Simulation summary

When gaseous As(SMe)3 (name: tris(methanethiolato)arsine) is calculated with ωB97X-D3(BJ), the Hirshfeld charge on the As atom is 0.17 e, the least positive Hirshfeld charge on one methanethiolato ligand is -0.09 e and the most positive Hirshfeld charge on one methanethiolato ligand is -0.04 e.